Simulation summary

crystal, case, theory, remark, thermodynamic threshold (T = 0 K) [eV]
electron-attachment-induced fragmentation of vapor-phase SnS₂ into SnS⁻ and neutral S, -, B2GP-PLYP-D3(BJ)//ωB97X-D3(BJ), not checked against measurements, 1.41
electron-attachment-induced fragmentation of vapor-phase NiF₂ into NiF⁻ and neutral F, -, CCSD(T)//ωB97X-D3(BJ), not checked against measurements; a ground state's spin is unsure; an electronic state is unsure, 3.82
gas-phase dissociative electron attachment e⁻ + BHMeCl → BHCl + CH3⁻, -, ωB97M-V//ωB97X-D3(BJ), not checked against measurements, 4.53
the gas-phase dissociative electron attachment e⁻ + Ti(NH2)3(NMe2) → Ti(NH2)2(NMe2) + NH2⁻, -, r2SCAN-D4//ωB97X-D3(BJ), not checked against measurements, 3.15
gas-phase ion-pair formation e⁻ + CoMe(CO) → Co(CO)⁺ + CH3⁻ + e⁻, -, r2SCAN-D4//ωB97X-D3(BJ), not checked against measurements, 10.02
gas-phase dissociative electron attachment e⁻ + NiCl2(OMe2) → NiCl(OMe2) + Cl⁻, -, PBE0-D3(BJ)//ωB97X-D3(BJ), not checked against measurements, -0.12
the gas-phase dissociative ionization e⁻ + ReBr2 → ReBr⁺ + Br + 2 e⁻, -, PBE0-D3(BJ)//ωB97X-D3(BJ), not checked against measurements, 11.71
the gas-phase ion-pair formation e⁻ + WFCl → WCl⁺ + F⁻ + e⁻, -, B2GP-PLYP-D3(BJ)//ωB97X-D3(BJ), not checked against measurements; a ground state's spin is unsure, 10.64
gas-phase dissociative ionization e⁻ + SiPhCl3 → SiPhCl2⁺ + Cl + 2 e⁻, -, B2GP-PLYP-D3(BJ)//ωB97X-D3(BJ), not checked against measurements, 11.41
gas-phase EI fragmentation pathway CF₂I + e⁻ → CFI + F⁺ + 2e⁻, -, B2GP-PLYP-D3(BJ)//ωB97X-D3(BJ), not checked against measurements, 21.55
gas-phase dissociative ionization e⁻ + SnMe2Br2 → SnMeBr2 + CH3⁺ + 2 e⁻, -, r2SCAN-D4//ωB97X-D3(BJ), not checked against measurements, 12.69
gas-phase dissociative ionization e⁻ + MeCHO → CH2CHO + H⁺ + 2 e⁻, parent molecule: acetaldehyde, ωB97M-V//ωB97X-D3(BJ), -, 17.48
electron-impact ion-pair formation of I⁺ and H⁻ from gas-phase HI, -, B2GP-PLYP-D3(BJ)//ωB97X-D3(BJ), not checked against measurements, 12.62
electron-attachment-induced fragmentation of vapor-phase PO₂Br into POBr⁻ and neutral O, -, ωB97M-V//ωB97X-D3(BJ), not checked against measurements, 3.35
electron-attachment-induced fragmentation of vapor-phase BH₃ into BH₂⁻ and neutral H, -, ωB97M-V//ωB97X-D3(BJ), not checked against measurements; a ground state's spin is unsure, 4.25
the gas-phase dissociative electron attachment e⁻ + Fe(CO)2(NO)2 → Fe(CO)2(NO)⁻ + NO, -, r2SCAN-D4//ωB97X-D3(BJ), not checked against measurements; a ground state's spin is unsure, 0.54
reaction ZrI₂(g) + e⁻ → ZrI⁺(g) + I(g) + 2e⁻, -, r2SCAN-D4//ωB97X-D3(BJ), not checked against measurements, 10.36
gas-phase electron-impact dissociative ionization Pt(OAc)₂ + e⁻ → OAc⁺ (rearranged) + Pt(OAc) + 2e⁻, -, PBE0-D3(BJ)//ωB97X-D3(BJ), not checked against measurements, 12.54
the gas-phase dissociative electron attachment e⁻ + Si(OMe)(OEt) → Si(OMe) + OEt⁻, -, B2GP-PLYP-D3(BJ)//ωB97X-D3(BJ), not checked against measurements, 3.14
gas-phase dissociative ionization e⁻ + Zr(NH2)(NMe2)2 → Zr(NH2)(NMe2) + NMe2⁺ + 2 e⁻, -, PBE0-D3(BJ)//ωB97X-D3(BJ), "not checked against measurements; a ground state's spin is unsure; the ion is taken intact, though it has a lower isomer", 12.60
gas-phase ion-pair formation e⁻ + VMe4 → VMe3⁺ (rearranged) + CH3⁻ + e⁻, -, PBE0-D3(BJ)//ωB97X-D3(BJ), not checked against measurements, 8.73
gas-phase dissociative ionization e⁻ + AlPhCl → AlCl + Ph⁺ + 2 e⁻, -, PBE0-D3(BJ)//ωB97X-D3(BJ), not checked against measurements, 10.22
the gas-phase dissociative electron attachment e⁻ + ZrCpH → ZrH⁻ + Cp, -, ωB97M-V//ωB97X-D3(BJ), not checked against measurements, 3.98
gas-phase dissociative electron attachment e⁻ + SiCl3(NEt2) → SiCl2(NEt2) + Cl⁻, -, B2GP-PLYP-D3(BJ)//ωB97X-D3(BJ), not checked against measurements, 1.17